Computed values

When Pt3Cd (Pm-3m) is calculated with r2SCAN meta-GGA, the formation energy is -0.24 eV per atom.